Simulation summary

| crystal | space group | system | method | result |
|---|---|---|---|---|
| Fe₃Co₂Ni₇ | C2 | under biaxial strain of +2% in the (001) plane | PBEsol | longest Ni bond length in the first coordination shell 2.528 Å; strain perpendicular to the (001) plane -1.058 % |
| HfZrNi₈As₄ | Cmmm | under biaxial strain of +1% in the (100) plane | r²SCAN | longest Ni bond length in the first coordination shell 2.610 Å; strain perpendicular to the (100) plane -0.953 % |